crystal, space group, system, method, result
tetragonal potassium zinc oxide K2Zn6O7, No. 136, -0.75% biaxial strain in the (100) plane, SevenNet-l3i5 (machine-learned potential), E_strain -0.915 meV per atom; mean in-plane stress σ∥ (positive = tensile) -0.947 GPa
hexagonal SiGe, No. 194, +2.4% uniaxial strain along [11-20], PET-OMat-S (machine-learned potential), "E_strain 4.811 meV per atom; σ (uniaxial, tension positive) 2.920 GPa"
VNbCB, R3m, +2% uniaxial strain along [0001], PET-MAD-S 1.6 (machine-learned potential), "E_strain 5.075 meV per atom; σ (uniaxial, tension positive) 7.673 GPa"
monoclinic scandium indium gallium nitride Sc3InGa2N6, No. 8, +0.75% biaxial strain in the (001) plane, PBEsol, E_strain 1.047 meV per atom; mean in-plane stress σ∥ (positive = tensile) 2.033 GPa
tetragonal strontium gold manganese arsenide SrAuMnAs2, No. 119, +5.4% shear strain between [001] and [100], MACE-MPA-0 (machine-learned potential), E_strain 2.364 meV per atom; shear stress τ 0.648 GPa
hcp hafnium, No. 194, -0.75% biaxial strain in the (10-10) plane, PET-OMAD-S (machine-learned potential), E_strain 1.427 meV per atom; mean in-plane stress σ∥ (positive = tensile) -1.380 GPa
Sc4InN5, C2/m, +0.8% biaxial strain in the (001) plane, PET-MAD-S 1.6 (machine-learned potential), E_strain 1.855 meV per atom; mean in-plane stress σ∥ (positive = tensile) 3.144 GPa
rock salt titanium nitride, No. 225, "+1% uniaxial strain along [001], other dimensions held", MEAM (force field), "E_strain 1.774 meV per atom; σ (uniaxial, tension positive) 5.812 GPa"